First-principles data

When Fe1 O8 V3 Zn2 (#166) is calculated with r2SCAN+U and HSE06, the electronic dielectric constant is 4.76, the ε0 − ε∞ is 7.91, the refraction index is 2.18, the optical birefringence is 0.010, the sub-gap reflectivity R is 0.138 and the electronic polarizability is 19.8 Å³ per formula unit.

When hexagonal trirubidium antimonide (#194) is calculated with r2SCAN and r2SCAN+rVV10, the electronic dielectric constant is 6.18, the ε0 − ε∞ is 5.76, the refraction index is 2.49, the optical birefringence is 0.173, the sub-gap reflectivity R is 0.182 and the electronic polarizability is 29.0 Å³ per formula unit.

We ran DFT-HSE06 on CaVSeO6 (P-31c) and found that its electronic dielectric constant is 3.95, its refraction index is 1.99, its optical birefringence is 0.354, its sub-gap reflectivity R is 0.109 and its electronic polarizability is 12.6 Å³ per formula unit.

We ran DFT-r2SCAN on niobium(III) nitride (#109) and found that its electronic dielectric constant is 22.2, its ε0 − ε∞ is 2.88, its refraction index is 4.71, its optical birefringence is 0.267, its sub-gap reflectivity R is 0.422 and its electronic polarizability is 4.55 Å³ per formula unit.

When BaSrFe4O8 (P-31m) is calculated with DFT-HSE06, the electronic dielectric constant is 3.83, the refraction index is 1.96, the optical birefringence is 0.111, the sub-gap reflectivity R is 0.105 and the electronic polarizability is 24.2 Å³ per formula unit.

We ran DFT-r2SCAN on olivine-type Tm₂ZnS₄ and found that its electronic dielectric constant is 5.49, its ε0 − ε∞ is 7.61, its refraction index is 2.34, its optical birefringence is 0.018, its sub-gap reflectivity R is 0.161 and its electronic polarizability is 23.1 Å³ per formula unit.

When Lu1 Mo1 O4 (#15) is calculated with DFT-HSE06, the electronic dielectric constant is 4.78, the refraction index is 2.19, the optical birefringence is 0.172, the sub-gap reflectivity R is 0.139 and the electronic polarizability is 9.38 Å³ per formula unit.

We ran DFT-r2SCAN on B1 Cu1 S1 Se1 (#24) and found that its electronic dielectric constant is 8.35, its ε0 − ε∞ is 1.21, its refraction index is 2.89, its optical birefringence is 0.070, its sub-gap reflectivity R is 0.236 and its electronic polarizability is 10.5 Å³ per formula unit.

We ran DFT-HSE06 on Cu1 F1 Se1 (#12) and found that its electronic dielectric constant is 8.04, its refraction index is 2.83, its optical birefringence is 1.568, its sub-gap reflectivity R is 0.229 and its electronic polarizability is 7.93 Å³ per formula unit.

In the lab, CuGeO3 (Pmma) shows an electronic permittivity of 3.5 (along x, axis labelled x in source). We ran DFT-HSE06 on orthorhombic copper metagermanate and found that its electronic dielectric constant is 3.49, its refraction index is 1.87, its optical birefringence is 0.148, its sub-gap reflectivity R is 0.092 and its electronic polarizability is 6.33 Å³ per formula unit.

When Cr2F5 (C2/c) is calculated with DFT-HSE06, the electronic dielectric constant is 2.47, the refraction index is 1.57, the optical birefringence is 0.036, the sub-gap reflectivity R is 0.049 and the electronic polarizability is 7.02 Å³ per formula unit.

We ran r2SCAN and HSE06 on Y3IrO7 (Cmcm) and found that its electronic dielectric constant is 5.03, its refraction index is 2.24, its optical birefringence is 0.041, its sub-gap reflectivity R is 0.147, its electronic polarizability is 19.5 Å³ per formula unit and its maximum polar-mode LO frequency ωLO is 730 cm-1.